Simulation summary

1. PbGe3Se4 in R3m, #160: vdW-DF3-opt2 density 6.30 g/cm³, energy above competing phases 26 meV/atom
2. CuZn5 in Cmmm, #65: DFT (r2SCAN) density 8.00 g/cm³, energy above competing phases 51 meV/atom, cohesive energy 1.88 eV/atom, states at Fermi level 0.29 per eV per atom
3. Ba2Ag2Te3 in R-3m, #166: r2SCAN+rVV10 density 6.07 g/cm³, energy above competing phases 30 meV/atom, cohesive energy 3.84 eV/atom
4. mercury titanate in R3c, #161: r2SCAN+D4 density 8.61 g/cm³, energy above competing phases 60 meV/atom
5. GeAsSe in C2/m: r2SCAN+rVV10 density 4.44 g/cm³, energy above competing phases 58 meV/atom, cohesive energy 3.42 eV/atom; vs measured: GeAsSe (Pnna): density = 5.03 g/cm³ (X-ray density, X-ray diffraction)
6. NaRaF3 in R-3c, #167: r2SCAN+rVV10 density 6.50 g/cm³, energy above competing phases 18 meV/atom, cohesive energy 4.73 eV/atom
7. Lu2Mo3O12 in Pbcn: DFT (r2SCAN) density 4.06 g/cm³, energy above competing phases -17 meV/atom, cohesive energy 6.21 eV/atom
8. RbAgTe in Pmma, #51: r2SCAN+rVV10 density 4.92 g/cm³, cohesive energy 2.85 eV/atom
9. corrosive sublimate in R-3m, #166: r2SCAN+D4 density 5.80 g/cm³, energy above competing phases 33 meV/atom; vs measured: HgCl2 (Pnma): density = 5.44 g/cm³
10. RhPdSi in P-62m, #189: DFT (PBEsol) density 9.63 g/cm³, states at Fermi level 0.59 per eV per atom
11. Ac2Ni2Cl in P-6m2, #187: r2SCAN+rVV10 density 7.95 g/cm³, energy above competing phases 7 meV/atom, cohesive energy 4.72 eV/atom, states at Fermi level 0.75 per eV per atom
12. Li3Lu3AlSi2 in P-62m, #189: DFT (r2SCAN) density 5.97 g/cm³, energy above competing phases 14 meV/atom, cohesive energy 3.91 eV/atom, states at Fermi level 0.17 per eV per atom
13. Pb3Nb4O13 in R3m: DFT (r2SCAN) density 6.66 g/cm³, cohesive energy 6.03 eV/atom
14. rutile titanium(IV) oxide: DFT (PBEsol) density 4.28 g/cm³; vs measured: density = 4.24 g/cm³ (rutile, specific gravity)
15. LuZrIr2 in Fm-3m, #225: DFT (r2SCAN) density 14.78 g/cm³, energy above competing phases 61 meV/atom, states at Fermi level 0.78 per eV per atom
16. RbYS2 in R-3m, #166: r2SCAN+rVV10 density 3.67 g/cm³, energy above competing phases -205 meV/atom, cohesive energy 5.01 eV/atom
17. NiAs2O6 in P-31m, #162: r2SCAN+U density 5.76 g/cm³, energy above competing phases -59 meV/atom
18. Ba3CdN in P63/mmc, #194: DFT (PBEsol) density 5.18 g/cm³, states at Fermi level 0.96 per eV per atom
19. CaFe2Si2 in I4/mmm, #139: DFT (PBEsol) density 4.65 g/cm³, states at Fermi level 0.74 per eV per atom
20. Ce4N4Te3 in Amm2, #38: DFT (r2SCAN) density 6.99 g/cm³, energy above competing phases 73 meV/atom, cohesive energy 5.37 eV/atom
21. molybdenum diphosphide in Cmc21, #36: DFT (r2SCAN) density 5.92 g/cm³, energy above competing phases -21 meV/atom, cohesive energy 4.69 eV/atom, states at Fermi level 0.17 per eV per atom
22. LaYAu4Tl2 in R-3m, #166: DFT (r2SCAN) density 12.86 g/cm³, energy above competing phases 44 meV/atom, cohesive energy 3.87 eV/atom, states at Fermi level 0.47 per eV per atom
23. cubic elpasolite Rb2NaLuF6: DFT (r2SCAN) density 4.77 g/cm³, energy above competing phases -16 meV/atom, cohesive energy 4.79 eV/atom
24. Zr3Re3Si2B in P-62m, #189: DFT (PBEsol) density 11.11 g/cm³, states at Fermi level 0.58 per eV per atom
25. VMoP2 in P-6m2, #187: DFT (PBEsol) density 6.41 g/cm³, states at Fermi level 0.59 per eV per atom
26. LuOs2Si2 in I4/mmm, #139: DFT (r2SCAN) density 12.48 g/cm³, energy above competing phases -92 meV/atom, cohesive energy 6.72 eV/atom, states at Fermi level 0.54 per eV per atom
27. Sc2Os6C in Fm-3m, #225: DFT (LDA) density 16.70 g/cm³, states at Fermi level 1.15 per eV per atom
28. PdBi2 in Fm-3m, #225: DFT (r2SCAN) density 11.05 g/cm³, energy above competing phases -15 meV/atom, cohesive energy 3.10 eV/atom, states at Fermi level 0.35 per eV per atom; vs measured: PdBi2 (α, C2/m): density = 11.65 g/cm³ (X-ray density)
29. Cs2LiBiBr6 in P-3m1, #164: r2SCAN+rVV10 density 4.67 g/cm³, energy above competing phases 3 meV/atom, cohesive energy 3.02 eV/atom
30. ScNb2B4C in R-3m, #166: DFT (PBEsol) density 6.08 g/cm³, states at Fermi level 0.37 per eV per atom
31. BaHgO2 in P6322: DFT (r2SCAN) density 7.25 g/cm³, energy above competing phases 48 meV/atom, cohesive energy 3.78 eV/atom
32. quaternary Heusler MnFeCoGe: DFT (r2SCAN) density 8.82 g/cm³, cohesive energy 4.20 eV/atom, states at Fermi level 0.481 per eV per atom